DFT results

compound, symmetry, system, method, remark, energy of substitution [eV]
IrN2, P21/c, "S substituting for N (site 1 of 2), 1 in 32", r2SCAN, -, 0.61
Mn2FeCo, Pmm2, "Re substituting for Mn (next to 2 Co, 4 Fe and 6 Mn), 1 in 16", HSE06, doubtful: it includes the strain energy of another functional's geometry, -1.99